DFT results

formula, space group, system, functional, remark, result
isolated Sc⁰–Fe⁰ atom pair, -, "lowest electronic state found, unrestricted calculation", scalar-relativistic r²SCAN, -, ⟨S²⟩ at 1.8 Å 1.14
clean AlN(10-10) surface, -, "C atom (in C2H5S; bonded to 2 H, C and S) of reacted EtSH (split into C2H5S (on Al) and H (on N)), areal coverage of 1.08 per square nanometer", HSE06 ΔSCF on r²SCAN+rVV10 geometries, not checked against measurements; other products may be lower, "core-level C 1s binding-energy shift (relative to C bonded to 2 H, C and S in gaseous EtSH) -1.70 eV"
gas-phase reaction Ru(C2H4)(CO)4 → Ru(CO)4 + C2H4, -, -, PBE0-D3(BJ), this method missed its lab check, "BDE at 298 K 127.2 kJ mol⁻¹; reaction entropy change at 298 K, 1 bar 171 J/(mol K)"
Al, "Fm-3m, cubic", "pair formed by an off-center S_Al substitutional defect and an interstitial O atom, supercell of 108 sites, d(O–S) = 3.01 Å, 2 host neighbors in common, CN(O–Al) = 4, CN(S–Al) = 5", PBEsol on rescaled r²SCAN geometries, "not checked against measurements; takes r2SCAN's k-mesh correction, which is too large for this functional; may include binding to the vacancy beside S", E_b (positive if bound) 0.266 eV
lone Cu adatom on H/Si(111) with every first-layer Si atom bearing one H, -, -, HSE06+D3(BJ)//r²SCAN+rVV10, "the same calculation in r2SCAN+rVV10 missed its lab check on metal adatoms; the adatom is metastable, as it's lower once it enters or rearranges the surface; the program warned about an electronic state", adsorption energy relative to the free atom (negative = bound) -1.055 eV
Ir(111) (clean surface), -, "surface Ir atom (bonded to 9 Ir, and to S of the adsorbate; 0.1 Å above the adsorbate-free surface's top heavy atom) beside intact adsorbed EtSH, areal coverage of 0.98 per square nanometer", r²SCAN on r²SCAN+rVV10 geometries, -, "ground-state q_Bader(Ir) -0.01 e; QTAIM charge of Ir in the presence of the core hole, including the hole's charge -0.16 e"
gas-phase reaction WO2Br2 → WOBr2 + O, -, -, a collision-limit estimate on CCSD(T)//PBE0-D3(BJ), not checked against measurements; a ground state's spin is unsure, log10 of an upper bound on the high-pressure rate constant in s⁻¹ at 200 °C -56.7; log10 of an upper bound on the high-pressure rate constant in s⁻¹ at 300 °C -43.6; log10 of an upper bound on the high-pressure rate constant in s⁻¹ at 400 °C -34.5
Ag, "Fm-3m, cubic", Si_Ag at the ISF on the (111) plane, PBEsol on rescaled r²SCAN geometries (VASP), not checked against measurements, "E_seg at the site nearest the fault plane, negative for binding -0.059 eV"
amorphous InGaZnO4, -, "Ga atom (bonded to 4 O; 3.19 Å from the defect) at interstitial H (charge -1; as a hydroxyl; nearest metals Zn at 2.3 Å, Ga at 2.5 Å, Zn at 2.8 Å, Ga at 2.9 Å and Ga at 3.2 Å)", HSE06 on r²SCAN geometries, "such values missed their lab check; a learned potential made the glass; it may ionize in a larger cell; metals trap two of the electrons, and in HSE06 such forms are almost never as stable as charge +1; includes a lasting rearrangement of the glass", ⁷¹Ga quadrupole coupling C_Q (eQV_zz/h) -15.4 MHz
"freestanding ZrO2 membrane with (011) faces and 8 cation layers, derived from the monoclinic P21/c polymorph", -, "-3% in-plane biaxial strain, unpassivated", one-shot HSE06 on r²SCAN+rVV10 orbitals and geometries, this method missed its lab check; the k-mesh can miss a band edge, depth of the bulk valence band maximum below the average of the two surface vacuum levels 8.25 eV
the transition state of the gas-phase abstraction Al(CH3)2Cl + H → Al(CH3)2 + HCl, -, doublet path, ωB97X-D3(BJ), -, Al-Cl distance (breaking bond) 2.83 Å; Al–Cl Mayer BO (bond being broken) 0.27; forming H–Cl bond length 1.34 Å; Mayer's bond order for the nascent hydrogen-chlorine bond 0.79
bare Ru(0001) slab, -, "reaction HfI4 → HfI3* + I* at a full inhibitor layer of pyridine (bound by pyridine → pyridine*; 2.5 per nm²), 1.57 nm² periodic slab model", r²SCAN+rVV10, "not checked against measurements; from a constrained structure, not a true saddle; the inhibitors move aside, over an unknown barrier", "transition-state level, with the zero of energy at the separated reactants -1.72 eV; ΔE_TS = E_TS(with inhibitor) − E_TS(without inhibitor), best site on each surface 3.85 eV"